{"compound": "LiZn2AlS4", "space_group": "Pc", "method": "r2SCAN+rVV10", "shear modulus [GPa]": 29, "Young's modulus [GPa]": 76}
{"compound": "ScCu2Si2", "space_group": "I4/mmm", "method": "DFT (r2SCAN)", "shear modulus [GPa]": 74, "Young's modulus [GPa]": 188}
{"compound": "Li4C24O15N4H24Te", "space_group": "P1", "method": "r2SCAN+D4", "shear modulus [GPa]": 9, "Young's modulus [GPa]": 25}
{"compound": "(As4S5)(S8)3", "space_group": "P1", "method": "r2SCAN+D4", "shear modulus [GPa]": 4, "Young's modulus [GPa]": 10}
{"compound": "ScTi3N4", "space_group": "Cmmm", "method": "DFT (r2SCAN)", "shear modulus [GPa]": 194, "Young's modulus [GPa]": 471}
{"compound": "PrAgTe2", "space_group": "P-42_1m", "method": "r2SCAN+rVV10", "shear modulus [GPa]": 19, "Young's modulus [GPa]": 49}
{"compound": "Nd3Cu4Ge4", "space_group": "Immm", "method": "DFT (r2SCAN)", "shear modulus [GPa]": 59, "Young's modulus [GPa]": 148}
{"compound": "Bi7Se11", "space_group": "R-3m", "method": "r2SCAN+rVV10", "shear modulus [GPa]": 15, "Young's modulus [GPa]": 40}
{"compound": "ScTa4C4", "space_group": "I4/m", "method": "DFT (r2SCAN)", "shear modulus [GPa]": 171, "Young's modulus [GPa]": 416}
{"compound": "ZnSc2Se4", "space_group": "Pnma", "method": "r2SCAN+rVV10", "shear modulus [GPa]": 33, "Young's modulus [GPa]": 84}
{"compound": "SnV2Br6", "space_group": "P312", "method": "r2SCAN+rVV10", "shear modulus [GPa]": 7, "Young's modulus [GPa]": 19}
{"compound": "Li3TeF", "space_group": "Pm-3m", "method": "r2SCAN+rVV10", "shear modulus [GPa]": 34, "Young's modulus [GPa]": 81}